{"formula": "shorted Hf0.5Zr0.5O2-based FeCAP (Pca21 phase, (111) orientation) with Pt(111) electrodes", "case": "6 cation planes thick, ordered alloy, fcc Pt strained to fit the film, abrupt single-domain model, polarization counted from cubic fluorite, with W in place of all the outermost cations and 1 O added for each outermost cation at its top interface, polarized away from the top interface", "xc": "r²SCAN+rVV10", "remark": "not checked against measurements; an electrode reconstructed; sensitive to spin; the film became distorted at an interface", "electric displacement field in the film's middle [μC/cm²]": 32.6}
{"formula": "zero-bias MIM junction of FE Hf0.5Zr0.5O2(111) (Pca2_1) with Ru(0001) on both sides", "case": "6 cation planes thick, ordered alloy, hcp Ru strained to fit the film, abrupt single-domain model, polarization counted from cubic fluorite, with Sr in place of all the outermost cations and 1 O removed for each outermost cation at its top interface, polarized toward the top interface", "xc": "r²SCAN+rVV10", "remark": "not checked against measurements; rough, as the potential in the film isn't linear", "electric displacement field in the film's middle [μC/cm²]": 35.7}